{"compound": "(110) NaAuPb surface", "space_group": "Fmmm", "system": "film 7.3 angstroms in thickness", "method": "DFT (PBEsol)", "DOS near EF (about ±0.2 eV) [states/eV per atom]": 0.425}